Simulation summary

r²SCAN+rVV10 run on SrRu₂O₆ (#162), Fe at the Ru position, 1/6 substitution (remark: doubtful: it includes the strain energy of another functional's geometry) finished: substitution energy = -2.85 eV
OFR2 run on AcScO₃ (#74), Zr at the Ac position, 1/8 substitution (remark: doubtful: differences from other cells or methods may come from unequal k-meshes, smearings or other settings) finished: largest spin moment on one atom = 0.652 μB
DFT-HSE06 run on Ni₃PtAg₅ (#44) (remark: doubtful: it includes the strain energy of another functional's geometry) finished: formation energy = 0.02 eV/atom
HISS run on Ti₄VMo (#38) (remark: doubtful: the cell and its end members may not have kept one structure) finished: energy of mixing from V5Mo and Ti5Mo in the Cmmm structure = 95.45 meV/atom
DFT-HSE06 run on TiNb₂Mo₃ (#38) finished: density of states within about 0.2 eV of the Fermi level = 0.830 states/eV per atom
DFT (LDA) run on Al₅InGa₂Sb₄As₄ (#1) (remark: doubtful: it includes the strain energy of another functional's geometry) finished: formation energy = -0.06 eV/atom
rVV10 run on Sb₂Se₂Te (#160), S at the Te position, 1/7 substitution finished: calculated widest gap near the Fermi level = 0.207 eV, calculated gap between filled and empty levels = 0.207 eV
DFT-PBEsol run on MnRh₂Ga (#225) finished: density of states within about 0.4 eV of the Fermi level = 0.592 states/eV per atom, spin polarisation near the Fermi level = 78.78 %, largest spin moment on one atom = 3.407 μB